Computed values

Within PBE, PtSn2 (space group Fm-3m) (at the lattice parameters of PtAl2) is found to have an avg. NN distance rNN of 2.574 Å and a mean distance d_avg of the 4 nearest atoms from the Sn site of 2.574 Å.